First-principles data

crystal; symmetry; case; functional; result
Ti3Ir; Cccm; NSP calculation; DFT (PBE); "shear modulus of elasticity 21 GPa; E 59 GPa"
Cs2CdPdBr6; Fm-3m; -; r²SCAN+rVV10; volume 31.2 A^3/atom
Li6Ge2O7; P-1; -; HSE06 hybrid DFT; computed band gap Eg 5.22 eV
NaTaWO6; R3; -; G0W0 with the Bethe-Salpeter equation (from r²SCAN); "computed optical bandgap at the G0W0/BSE level 4.28 eV; energy of the lowest-lying direct excitonic state at the G₀W₀+BSE level 4.31 eV; computed exciton binding energy included in the optical gap 1.90 eV"
NaBaAs; P63/mmc; -; r²SCAN+rVV10; magnetic moment per atom 0.00 μ_B/atom
HfFe2Pd5; P4/mmm; -; r2SCAN meta-GGA; volume 14.8 A^3/atom
Fe2Co3; R-3m; -; r2SCAN meta-GGA; "maximum local magnetic moment 2.98 μB; μ_0M_s 2.34 T; magnitude of the spin polarization at the Fermi level 48 %; energy advantage of parallel spin alignment over the best alternative arrangement 194 meV per magnetic atom"
NpOsZn; R3m; -; DFT (PBE); magnetic moment per atom 0.00 μ_B/atom